Relaxed structures from a DFT study of O on P's site next to Te on P's site in GaP (F-43m)

They can include metastable forms, forms that only their symmetry keeps from distorting, and reference structures, such as a clean host or a free molecule. Many lattices were held, and may come from another functional. Learned potentials proposed many of the starting structures, and made any amorphous part.

A supercell with the defect (108 Ga, 1 O, 106 P and 1 Te atoms, charge +1, net moment 1 μB), relaxed in HSE06:
216
Lattice="0 0 16.3558 0 16.3559 0 -16.3559 0 0" pbc="T T T"
Ga -5.447 5.463 0.001
Ga -13.632 8.181 0
Ga -8.176 8.183 0.002
Ga -2.716 8.222 0.049
Ga -16.348 10.917 0.014
Ga -10.913 10.903 0
Ga -5.404 10.886 0.029
Ga -2.717 13.637 -0.001
P -4.099 1.395 1.328
P -6.844 14.999 1.331
P -1.307 15.007 1.303
P -14.98 1.376 1.351
P -9.536 1.367 1.359
P -12.262 4.099 1.361
P -6.813 4.097 1.363
P -1.359 4.095 1.361
P -14.994 6.818 1.363
P -9.541 6.823 1.365
P -4.081 6.824 1.37
P -12.279 9.546 1.367
P -6.807 9.542 1.371
P -1.353 9.61 1.442
P -3.996 12.232 1.423
P -14.984 12.289 1.352
P -9.545 12.263 1.362
P -12.257 14.999 1.353
Ga -2.56 0.152 2.561
Ga -5.593 13.478 2.581
Ga -13.613 0.013 2.708
Ga -10.9 2.736 2.723
Ga -5.447 2.745 2.727
Ga -16.322 2.756 2.716
Ga -13.625 5.463 2.725
Ga -8.176 5.464 2.727
Ga -2.719 5.457 2.726
Ga -16.354 8.174 2.727
Ga -10.919 8.178 2.724
Ga -5.443 8.182 2.73
Ga -13.644 10.919 2.72
Ga -8.206 10.876 2.725
Ga -10.912 13.626 2.719
Ga 0 13.635 2.718
Ga -8.196 16.349 2.728
Ga -2.621 10.959 2.945
P -12.26 1.371 4.085
P -6.834 1.38 4.076
P -1.321 1.395 4.095
P -14.98 4.103 4.093
P -9.551 4.111 4.088
P -4.089 4.097 4.09
P -12.295 6.842 4.094
P -6.81 6.821 4.094
P -1.364 6.815 4.095
P -9.558 9.528 4.095
P -4.079 9.531 4.12
P -15.054 9.594 4.082
P -6.846 12.225 4.105
P -12.272 12.266 4.086
Te -4.004 14.919 4.102
P -14.976 14.996 4.059
P -9.552 14.99 4.088
O -1.611 11.881 4.429
Ga -2.724 2.741 5.444
Ga -10.913 10.903 5.45
Ga -0.155 10.916 5.403
Ga -13.644 13.625 5.438
Ga -8.199 13.627 5.447
Ga -16.332 16.329 5.429
Ga -13.632 2.721 5.45
Ga -8.204 2.743 5.456
Ga -5.463 5.447 5.458
Ga -10.928 5.467 5.452
Ga -0.001 5.453 5.454
Ga -2.739 8.147 5.479
Ga -13.671 8.215 5.451
Ga -8.19 8.168 5.455
Ga -5.465 10.862 5.467
Ga -2.477 13.248 5.518
Ga -10.917 16.353 5.452
Ga -5.576 0.123 5.597
P -15.063 12.258 6.749
P -14.999 1.349 6.809
P -9.549 1.358 6.815
P -4.069 1.385 6.844
P -12.274 4.087 6.814
P -6.821 4.083 6.82
P -1.362 4.086 6.817
P -14.999 6.819 6.814
P -9.553 6.812 6.819
P -4.103 6.794 6.832
P -12.28 9.545 6.81
P -6.833 9.523 6.829
P -1.387 9.516 6.836
P -4.091 12.198 6.845
P -9.547 12.262 6.816
P -1.326 14.906 6.767
P -12.28 14.983 6.808
P -6.844 14.973 6.845
Ga -13.672 10.902 8.14
Ga -2.72 16.294 8.144
Ga -8.204 0 8.201
Ga -10.909 2.728 8.178
Ga -5.456 2.742 8.205
Ga 0 2.715 8.173
Ga -2.726 5.444 8.187
Ga -13.633 5.453 8.175
Ga -8.188 5.45 8.182
Ga -16.353 8.17 8.186
Ga -10.916 8.18 8.178
Ga -5.463 8.163 8.191
Ga -8.187 10.9 8.183
Ga -2.737 10.852 8.23
Ga -16.328 13.614 8.2
Ga -10.917 13.624 8.174
Ga -5.435 13.625 8.185
Ga -13.63 16.352 8.175
P -1.366 1.33 9.511
P -12.269 1.361 9.536
P -6.818 1.358 9.544
P -14.998 4.086 9.534
P -9.546 4.086 9.542
P -12.272 6.814 9.541
P -1.366 6.813 9.544
P -14.998 9.541 9.537
P -9.549 9.538 9.542
P -12.293 12.257 9.517
P -6.809 12.259 9.535
P -1.363 12.255 9.544
P -14.984 14.99 9.547
P -9.554 14.982 9.547
P -4.081 14.982 9.542
P -4.087 4.091 9.558
P -6.826 6.807 9.551
P -4.107 9.512 9.574
Ga -10.907 0.002 10.902
Ga -13.63 2.73 10.896
Ga -8.181 2.727 10.906
Ga -2.72 2.708 10.896
Ga -16.354 5.452 10.901
Ga -10.907 5.453 10.904
Ga -5.455 5.454 10.916
Ga -13.631 8.18 10.903
Ga -8.185 8.178 10.91
Ga -2.723 8.165 10.922
Ga -10.918 10.903 10.896
Ga -5.459 10.899 10.917
Ga 0.001 10.898 10.91
Ga -13.627 13.623 10.904
Ga -8.175 13.624 10.9
Ga -2.719 13.618 10.91
Ga -5.449 16.353 10.903
Ga 0 16.352 10.9
P -14.993 1.366 12.256
P -9.541 1.363 12.264
P -4.086 1.357 12.266
P -12.269 4.091 12.264
P -6.818 4.087 12.27
P -1.366 4.093 12.259
P -14.996 6.819 12.266
P -9.544 6.814 12.27
P -4.091 6.814 12.28
P -12.272 9.542 12.269
P -6.819 9.538 12.277
P -1.362 9.538 12.273
P -14.993 12.263 12.267
P -9.535 12.259 12.261
P -4.088 12.262 12.271
P -12.263 14.99 12.257
P -6.811 14.987 12.264
P -1.361 14.99 12.265
Ga -13.619 0.007 13.611
Ga -8.175 0 13.621
Ga -2.719 -0.001 13.627
Ga -16.349 2.739 13.614
Ga -10.901 2.731 13.625
Ga -5.448 2.727 13.626
Ga -13.628 5.459 13.626
Ga -8.178 5.454 13.632
Ga -2.718 5.468 13.639
Ga -16.354 8.181 13.637
Ga -10.904 8.181 13.63
Ga -5.45 8.178 13.639
Ga -13.633 10.903 13.634
Ga -8.171 10.903 13.645
Ga -2.719 10.906 13.633
Ga -16.352 13.629 13.627
Ga -10.901 13.626 13.615
Ga -5.452 13.623 13.631
P -12.263 1.368 14.985
P -6.813 1.364 14.989
P -1.358 1.379 14.974
P -14.992 4.098 14.987
P -9.539 4.091 14.993
P -4.091 4.104 14.984
P -12.267 6.82 14.993
P -6.817 6.818 14.998
P -1.364 6.842 15.02
P -14.999 9.545 15.002
P -9.542 9.542 14.999
P -4.074 9.538 14.998
P -12.26 12.267 14.983
P -6.788 12.258 15.019
P -1.358 12.269 14.998
P -14.972 14.996 14.968
P -9.545 14.995 14.976
P -4.084 14.985 14.991
Ga -16.313 0.027 16.306
Ga -10.898 0.005 16.346
Ga -13.62 2.741 16.346
Ga -2.716 2.754 16.328
Ga -13.615 13.641 16.341
Ga -8.2 13.62 16.33
Ga -5.447 16.35 16.335
Ga -8.173 2.731 16.353
Ga -16.353 5.46 16.353
Ga -10.9 5.46 16.353
